Calculated properties

r²SCAN run on bcc Mo Σ11 (332)[1-10] symmetric tilt grain boundary containing Sb, substituting for Mo 0.7 Å from the boundary plane, one solute atom per 0.93 nm² (remark: this method missed its lab check) finished: impurity segregation energy with respect to the substitutional position in bulk Mo (negative = attractive) = -0.54 eV